## ZrO2 [P42/nmc], Ta substituting for Zr, 25% Ta
DFT (r2SCAN) results
M_tot per cell: 1 μ_B
maximum atom-resolved spin moment: 0.701 μ_B

## zinc-blende GaAs [F-43m], neutral Ga vacancy, 32-atom cell
DFT-PBE results
remark: doubtful: the moment doesn't fit the electron count, so bands are partly filled on this k-mesh
M_tot per cell: 1.885 μ_B
maximum atom-resolved spin moment: 0.122 μ_B